Simulation summary

[r2SCAN on HSE06 geometries] aluminum nitride (AlN), defect pair of a Ca-on-Al substitution and a Zr-on-Al substitution, charge +1, spin 1/2, about C1 symmetry, nucleus: Al with 4 N at 1.86 to 1.94 Å, 1.94 Å from the atom with the most spin: quadrupole coupling constant CQ(²⁷Al) = 8.90 MHz, spin density integrated over the atom's Voronoi cell = -0.002 electrons
[hybrid DFT (HSE06)] α-aluminum oxide, defect pair of a Ga-on-Al substitution and an Al-site vacancy, charge -1, spin 1, about C1 symmetry, nucleus: Al with 6 O at 1.89 to 1.94 Å, part of the defect, 3.74 Å from the atom with the most spin: quadrupole coupling constant CQ(²⁷Al) = 3.84 MHz, EFG asymmetry parameter η = 0.43, spin density integrated over the atom's Voronoi cell = 0.000 electrons
[DD-PBE0 on HSE06 geometries] HfZrO4 (Pc), Al on Hf's site next to Ta on Hf's site, polar orthorhombic phase, Hf and Zr in alternate (001) planes, charge +1, spin 1/2, about C1 symmetry, nucleus: Al with 6 O at 1.91 to 1.98 Å, part of the defect, 1.95 Å from the atom with the most spin: quadrupole coupling constant CQ(²⁷Al) = 3.29 MHz, spin density integrated over the atom's Voronoi cell = -0.009 electrons
[hybrid DFT (HSE06)] zircon (ZrSiO4), defect pair of an Al-on-Si substitution and an Y-on-Zr substitution, charge -1, spin 1/2, about Cs symmetry, nucleus: Al with 4 O at 1.70 to 1.80 Å, part of the defect, 1.8 Å from the atom with the most spin (remark: the sign means little, as η is near 1): quadrupole coupling constant CQ(²⁷Al) = -13.3 MHz, EFG asymmetry parameter η = 0.91